W$_{5}$Si$_{3}$(100)/LaSe(100) stack
functional: r²SCAN+rVV10
work of interfacial separation: 2.08 J m-2
shortest distance across the interface: 2.60 angstrom
work function of the film minus that of the substrate: 2.16 eV

TiN(100)/SiS$_{2}$(110) stack
functional: r²SCAN+rVV10
remark: this method failed a lab check: work of separation
work of interfacial separation: 0.345 J m-2

Ga$_{2}$HV$_{6}$ (I4/mmm, no. 139)
functional: r2SCAN
ΔE$_{f}$: -0.26 eV per atom

P63/mmc Re(0001) on Fm-3m Ag(111)
functional: r²SCAN+rVV10
work of interfacial separation: 3.33 J m-2
shortest distance across the interface: 2.89 angstrom
work function of the film minus that of the substrate: 0.360 eV